DFT results

We ran DFT (PBE) on VTaC2 (R-3m) and found that its density of states within about 0.2 eV of the Fermi level is 0.423 states/eV per atom and its mean Fermi velocity is 4.751 10⁵ m/s. We ran DFT (PBE) on Mo$_2$Ru$_3$Ag$_3$ (Amm2, no. 38) and found that its density of states within about 0.2 eV of the Fermi level is 0.670 states/eV per atom. When ZrSnSe$_2$Te$_2$ (P2/m, no. 10) is calculated with r2SCAN+rVV10, the density of states within about 0.2 eV of the Fermi level is 0.319 states/eV per atom. We ran DFT (PBE) on ordered Sn$_{0.75}$Si$_{0.25}$ (P3m1, no. 156) and found that its density of states within about 0.2 eV of the Fermi level is 0.095 states/eV per atom. We ran DFT-LDA on CuAuO$_2$ (R-3m, no. 166) (at 6 GPa) and found that its density of states within about 0.2 eV of the Fermi level is 0.902 states/eV per atom and its mean Fermi velocity is 2.745 10⁵ m/s. When WSi (Cmmm) is calculated with LAK, the density of states within about 0.2 eV of the Fermi level is 0.522 states/eV per atom and the mean Fermi velocity is 8.637 10⁵ m/s. When Ge$_2$SeCTe$_5$ (P3m1, no. 156) is calculated with DFT-LDA (remark: doubtful), the density of states within about 0.2 eV of the Fermi level is 0.227 states/eV per atom. When B1 InP is calculated with DFT (PBE), the density of states within about 0.2 eV of the Fermi level is 0.525 states/eV per atom and the mean Fermi velocity is 7.166 10⁵ m/s.